DFT results

crystal & space group & functional & result \\
\hline
PdAuAgSn2 & P3m1 & PET-OMat-S (machine-learned potential) & mean atomic volume 21.2 Å^3/atom \\
La2ZrN2Se2 & I4/mmm, No. 139 & DFT-PBEsol & mh* (harmonic average over directions) 0.301 m_e; modulus of rigidity (Hill average) 63.67 GPa; E_VRH 159.9 GPa; elastic constant C11 250.1 GPa; elastic constant C12 98.23 GPa \\